{"compound": "K4TaNb3O8F8", "space_group": "P2/c", "method": "r²SCANh", "high-frequency dielectric constant": 3.03, "frequency of the lowest Γ-point optical mode [cm⁻¹]": 29, "highest Γ-point phonon frequency including LO–TO splitting [cm⁻¹]": 908}
{"compound": "tetragonal ordered Mg0.2Zn0.8O", "space_group": "I-4, tetragonal", "system": "bands: hse06, direction: fastest, kelvin: 600, field: 100, length: 50, alpha: 0.27", "method": "ensemble Monte Carlo (on r²SCAN's valleys corrected by HSE06, with an input set by hand)", "remark": "with an input chosen by hand, still rising where the simulation ends", "maximum electron drift velocity (T = 600 K) [10⁷ cm/s]": 2.30}
{"compound": "rhombohedral SiBCP", "space_group": "R3m, rhombohedral", "method": "r²SCAN+rVV10", "formation energy from the elements [eV atom⁻¹]": -0.29}
{"compound": "Fe2Co", "space_group": "I4/mmm", "method": "r2SCAN", "volume [Å^3/atom]": 11.5}
{"compound": "LaSb", "space_group": "P-6m2", "method": "r2SCAN", "formation energy from the elements [eV atom⁻¹]": -1.28, "observed": "LaSb (NaCl type, Fm-3m): formation enthalpy = -70.8 kcal/mol"}
{"compound": "In3Ta2O6", "space_group": "P63/mcm", "method": "r²SCAN+rVV10", "lowest plasma energy E_p over electric-field directions [eV]": 0.41, "ratio of the second-largest to the largest principal plasma energy": 1, "solar absorptance α_s (flat surface) [%]": 40, "visible light transmission (VLT) at 10 nm film thickness [%]": 76, "plasmonic FOM (−Re ε/Im ε) at 633 nm": 1.39, "optical reflectivity at a wavelength of 633 nm [%]": 60}
{"compound": "orthorhombic Al5Si3", "space_group": "Pmma, orthorhombic", "method": "r2SCAN", "RMS Fermi velocity v_F,rms [10⁵ m/s]": 9.67, "unscreened plasma frequency along a [eV]": 7.57, "intraband plasma frequency for b-axis polarisation [eV]": 6.84, "ω_p,c [eV]": 0.52}
{"compound": "Mo19Si5", "space_group": "Pmmm", "method": "r2SCAN", "crystal density [g/cc]": 9.17, "energy relative to competing phases [meV per atom]": 41, "cohesive energy E_c [eV atom⁻¹]": 5.66, "total DOS at the Fermi energy [per eV per atom]": 0.51}
{"compound": "orthorhombic EuTa2O6", "space_group": "Pnma, orthorhombic", "method": "HSE06", "theoretical E_g^dir [eV]": 0.92}
{"compound": "Na2Cu3Se3", "space_group": "Cmcm", "system": "(021) surface", "method": "r²SCAN+rVV10", "surface formation energy [J/m²]": 0.29}
{"compound": "Sr3PbTe4", "space_group": "Pm-3m", "method": "r²SCAN+rVV10 with the gap of HSE06, with independent particles", "film k at 248 nm": 1.53, "film RI at 248 nm": 2.46}
{"compound": "hexagonal Y2O2Se", "space_group": "P63/mmc, hexagonal", "method": "r²SCAN+rVV10", "shear elastic modulus [GPa]": 67, "Young's modulus (Y) [GPa]": 169}
{"compound": "Ag2ZnIn2S5", "space_group": "Cm", "method": "r2SCAN", "maximum directional lattice thermal conductivity at 300 K from the Boltzmann transport equation with r2SCAN [W m⁻¹ K⁻¹]": 1.94, "direction-averaged phonon thermal conductivity of the isotopically pure crystal at 300 K from the Boltzmann transport equation with r2SCAN [W m⁻¹ K⁻¹]": 1.43, "four-phonon contribution to the total scattering rate of heat-carrying phonons at 300 K (BTE, r2SCAN) [%]": 29.0, "Λ_50 at 300 K (phonon BTE, r2SCAN) [nm]": 21.1, "κ_lat along the a axis at 300 K from the phonon Boltzmann equation in r2SCAN [W m⁻¹ K⁻¹]": 1.26, "lattice contribution to the thermal conductivity along b at 300 K (Boltzmann transport, r2SCAN meta-GGA) [W m⁻¹ K⁻¹]": 1.94}
{"compound": "Na6Cu3Ti2GeO12", "space_group": "C2/m", "method": "r²SCAN, with HSE06's ε∞", "ε_s": 21.4}
{"compound": "rhombohedral AgTaO3", "space_group": "R-3c, rhombohedral", "system": "gap: HSE06, wavelength: 193, period: 100, width: 30, height: 150", "method": "r²SCAN with the gap of HSE06, with independent particles", "film RI at 193 nm": 2.39, "film k at 193 nm": 1.19}
{"compound": "(331)-oriented cubic TiIr2Zn surface", "space_group": "Fm-3m, cubic", "method": "r2SCAN", "surface formation energy [J/m²]": 2.69}
{"compound": "trigonal Cd2Te3I2Br2", "space_group": "P-3m1, trigonal", "method": "r²SCAN+D4", "crystal density [g/cc]": 5.62, "energy relative to competing phases [meV per atom]": 44}
{"compound": "orthorhombic BaIn2O4", "space_group": "Pna21, orthorhombic", "method": "r²SCANh", "formation energy from the elements [eV atom⁻¹]": -2.06}
{"compound": "orthorhombic MgInAlS4", "space_group": "Imma, orthorhombic", "method": "r²SCAN+rVV10", "incompressibility [GPa]": 85}
{"compound": "RhVO4", "space_group": "P2/c", "method": "r²SCAN+U", "net magnetic moment μ [μ_B/atom]": 0.00}
{"compound": "(11-20)-oriented rhombohedral LiTaI6 surface", "space_group": "R-3, rhombohedral", "method": "r²SCAN+rVV10", "surface formation energy [J/m²]": 0.21}
{"compound": "TiPtGa", "space_group": "P63/mmc", "method": "r2SCAN", "largest atom-resolved magnetic moment [μB]": 0.45, "μ_0M_s [T]": 0.00, "magnitude of the spin polarisation P at the Fermi energy [%]": 0.00, "magnetic energy difference ΔE = E_other − E_FM (lowest-energy other order) [meV per magnetic atom]": -5.2}
{"compound": "monoclinic AlBO3", "space_group": "C2/c, monoclinic", "method": "r2SCAN", "formation energy from the elements [eV atom⁻¹]": -2.91}
{"compound": "Sc3N2Se", "space_group": "P63/mmc", "method": "a learned potential, on a structure that the potential relaxed and DFT didn't", "volume of the MLFF-optimized structure without DFT optimization [Å^3/atom]": 13.70, "MLFF formation energy E_form of the MLFF-optimised structure without DFT re-optimisation [eV atom⁻¹]": -1.955, "MLP-predicted formation energy with respect to competing phases for a structure relaxed by the MLP only, without DFT [meV per atom]": 66}